Simulation summary

formula	space group	system	theory	remark	calculated energy band gap [eV]
Cd2Zn4S3Se3	P3m1	+0.5% biaxial strain in the (10-10) plane	mBJ	-	2.1
MgO₄Ru	Pnc2, #30	-	DFT-HSE06	doubtful: it relaxed to a cell whose proportions differ from the given one's by over 8%	0.9